First-principles data

Formula & Space group & System & Functional & Remark & Surface energy [J/m2] \\
\hline
hexagonal ordered LiBaP$_{0.5}$Sb$_{0.5}$(11$\bar{2}$0) slab & P$\bar{6}$m2, No. 187 & 9.4 Å film & SCAN+rVV10 & doubtful: it includes the strain energy of another functional's geometry & 0.74 \\